DFT results

## cattierite (cobalt disulfide)
optB86b-vdW results
Co spin magnetic moment m_s: 0.87 μ_B
experimental value: ordered moment 0.882 μB (pyrite type, single crystal, for Co, 20 K, unpolarised neutron diffraction)

## calcite-type cobalt carbonate
revTPSS results
Co spin magnetic moment m_s: 2.54 μ_B